Computed values

| formula | symmetry | system | experiment | functional | elastic-constant Debye temperature TD [K] |
|---|---|---|---|---|---|
| GaAl2N3 | I4/mmm | - | - | DFT (PBEsol) | 972.5 |
| TaVW2 | P4/mmm | - | - | DFT (PBEsol) | 305.4 |
| zinc silicon nitride | P3m1 | - | - | DFT (PBE) | 662.8 |
| ScGa2AlN4 | P-42m | - | - | DFT (PBEsol) | 582.0 |
| AuCd-type MoPt | - | - | - | DFT (PBEsol) | 419.8 |
| Ca3PbS4 | Pm-3m | - | - | DFT (PBEsol) | 350.1 |
| CdCl2 | Pnnm | - | - | DFT-LDA | 207.0 |
| GaBP2 | P3m1 | - | - | DFT (PBEsol) | 610.1 |
| gamma titanium aluminide | - | at 8 GPa | - | DFT (PBEsol) | 583.4 |
| Ta2TiC3 | Immm | - | - | DFT (PBEsol) | 662.8 |
| IrCuAl2 | P4/mmm | - | - | DFT (PBEsol) | 307.7 |
| CdZnTe2 | R3m | - | - | DFT (PBEsol) | 186.5 |
| HfMoSi | P3m1 | - | - | r2SCAN meta-GGA | 272.8 |
| BeZnS2 | P-4m2 | - | - | DFT (PBEsol) | 476.5 |
| Sc2InN3 | P-3m1 | - | - | DFT (PBEsol) | 671.3 |
| face-centered cubic iridium | - | - | Debye temperature 425 K (fcc, 0 K) | DFT (PBEsol) | 449.9 |